Task: estimate the r2SCAN, for the best-conducting or the mean polarisation result for intermetallic CaCu₂CdZn₂ [#65].
Answer: Epl of the lowest plasmon mode (best-conducting or average polarization) 11.28 eV

Q: What does r2SCAN, for the best-conducting or the mean polarisation give for calcium magnesium silicide (Ca₇Mg₆Si₁₄) [#191] (remark: above a zero of ε1 at 1.06 eV that is too damped to count)?
A: The Epl of the lowest plasmon mode (best-conducting or average polarization) is 14.37 eV.

Task: estimate the r2SCAN, for the best-conducting or the mean polarisation result for barium cadmium antimonide (BaCdSb₂) [#139].
Answer: Epl of the lowest plasmon mode (best-conducting or average polarization) 1.58 eV

Q: What does r2SCAN, for the best-conducting or the mean polarisation give for scandium ruthenium carbide (Sc₂Ru₆C) [#225]?
A: The Epl of the lowest plasmon mode (best-conducting or average polarization) is 11.24 eV.

Task: estimate the r2SCAN+rVV10, for the best-conducting or the mean polarisation result for monoclinic NbTe₂ [#12].
Answer: Epl of the lowest plasmon mode (best-conducting or average polarization) 19.30 eV

Task: estimate the r2SCAN, for the best-conducting or the mean polarisation result for intermetallic Li₂Tl₂In [#139].
Answer: Epl of the lowest plasmon mode (best-conducting or average polarization) 10.48 eV

Q: What does PBE, for the best-conducting or the mean polarisation give for strontium platinum silicide (SrPt₂Si₂) [#139] (wavelength: 800, thickness: 10)?
A: The Epl of the lowest plasmon mode (best-conducting or average polarization) is 15.33 eV.

Q: What does r2SCAN, for the best-conducting or the mean polarisation give for intermetallic Mg₂Au₂InGa [#115]?
A: The Epl of the lowest plasmon mode (best-conducting or average polarization) is 2.86 eV.

Task: estimate the r2SCAN, for the best-conducting or the mean polarisation result for CrB-type BNb.
Answer: Epl of the lowest plasmon mode (best-conducting or average polarization) 22.05 eV

Task: estimate the r2SCAN, for the best-conducting or the mean polarisation result for Zr2AlC MAX phase [P63/mmc].
Answer: Epl of the lowest plasmon mode (best-conducting or average polarization) 16.78 eV

Task: estimate the r2SCAN+rVV10, for the best-conducting or the mean polarisation result for C₃O₄Ti₆ [#12] (wavelength: 633, thickness: 10).
Answer: Epl of the lowest plasmon mode (best-conducting or average polarization) 12.13 eV

Q: What does r2SCAN+rVV10, for the best-conducting or the mean polarisation give for intermetallic BaCdBi₂ [#139]?
A: The Epl of the lowest plasmon mode (best-conducting or average polarization) is 11.31 eV.

Q: What does r2SCAN+rVV10, for the best-conducting or the mean polarisation give for barium platinum antimonide (BaPtSb) [#187] (remark: above a zero of ε1 at 0.96 eV that is too damped to count)?
A: The Epl of the lowest plasmon mode (best-conducting or average polarization) is 2.95 eV.

Q: What does r2SCAN, for the best-conducting or the mean polarisation give for Nb5Pd4As4 [I4/m] (remark: above a zero of ε1 at 0.43 eV that is too damped to count)?
A: The Epl of the lowest plasmon mode (best-conducting or average polarization) is 21.16 eV.

Task: estimate the r2SCAN, for the best-conducting or the mean polarisation result for intermetallic Zr₂RuPt [#225].
Answer: Epl of the lowest plasmon mode (best-conducting or average polarization) 11.67 eV

Q: What does r2SCAN+rVV10, for the best-conducting or the mean polarisation give for potassium copper selenide (KCu₈Se₈) [#139]?
A: The Epl of the lowest plasmon mode (best-conducting or average polarization) is 2.08 eV.

Q: What does r2SCAN, for the best-conducting or the mean polarisation give for intermetallic LuPdPb [#189]?
A: The Epl of the lowest plasmon mode (best-conducting or average polarization) is 13.48 eV.

Task: estimate the r2SCAN, for the best-conducting or the mean polarisation result for intermetallic CaYAl₄ [#216] (remark: above a zero of ε1 at 1.50 eV that is too damped to count).
Answer: Epl of the lowest plasmon mode (best-conducting or average polarization) 13.88 eV

Task: estimate the r2SCAN, for the best-conducting or the mean polarisation result for BrSZr [#59].
Answer: Epl of the lowest plasmon mode (best-conducting or average polarization) 2.26 eV

Task: estimate the r2SCAN, for the best-conducting or the mean polarisation result for intermetallic Li₁₂CaHg [#226].
Answer: Epl of the lowest plasmon mode (best-conducting or average polarization) 7.41 eV

Task: estimate the r2SCAN, for the best-conducting or the mean polarisation result for barium yttrium telluride (BaYTe₂) [#194].
Answer: Epl of the lowest plasmon mode (best-conducting or average polarization) 11.14 eV

Task: estimate the r2SCAN, for the best-conducting or the mean polarisation result for calcium scandium sulfide (CaScS₂) [#166].
Answer: Epl of the lowest plasmon mode (best-conducting or average polarization) 2.04 eV

Q: What does r2SCAN+rVV10, for the best-conducting or the mean polarisation give for thallium cadmium indium telluride (Tl₂CdInTe₅) [#44] (remark: above a zero of ε1 at 1.66 eV that is too damped to count)?
A: The Epl of the lowest plasmon mode (best-conducting or average polarization) is 12.75 eV.

Task: estimate the r2SCAN, for the best-conducting or the mean polarisation result for CaPtSb [Pnma].
Answer: Epl of the lowest plasmon mode (best-conducting or average polarization) 13.74 eV

Q: What does PBEsol, for the best-conducting or the mean polarisation give for CF₂Ti₂ MXene (wavelength: 633, thickness: 10)?
A: The Epl of the lowest plasmon mode (best-conducting or average polarization) is 10.42 eV.

Task: estimate the r2SCAN, for the best-conducting or the mean polarisation result for intermetallic Ta₂WRu [#225].
Answer: Epl of the lowest plasmon mode (best-conducting or average polarization) 15.90 eV

Q: What does PBEsol, for the best-conducting or the mean polarisation give for intermetallic MgZrPt [#216] (wavelength: 633, thickness: 10)?
A: The Epl of the lowest plasmon mode (best-conducting or average polarization) is 13.33 eV.

Task: estimate the r2SCAN, for the best-conducting or the mean polarisation result for bismuth tin telluride (BiSn₂Te₂) [#166].
Answer: Epl of the lowest plasmon mode (best-conducting or average polarization) 15.76 eV

Q: What does r2SCAN, for the best-conducting or the mean polarisation give for intermetallic Sr₂Cd₂Zn [#71] (remark: above a zero of ε1 at 2.56 eV that is too damped to count)?
A: The Epl of the lowest plasmon mode (best-conducting or average polarization) is 8.79 eV.

Q: What does r2SCAN, for the best-conducting or the mean polarisation give for Heusler Au₂InY [#225]?
A: The Epl of the lowest plasmon mode (best-conducting or average polarization) is 12.13 eV.

Task: estimate the PBEsol, for the best-conducting or the mean polarisation result for BaHg2Tl2 [P4/nmm] (wavelength: 532, thickness: 10).
Answer: Epl of the lowest plasmon mode (best-conducting or average polarization) 8.32 eV

Q: What does r2SCAN, for the best-conducting or the mean polarisation give for molybdenum indium carbide (Mo₂In₇C) [#164]?
A: The Epl of the lowest plasmon mode (best-conducting or average polarization) is 12.57 eV.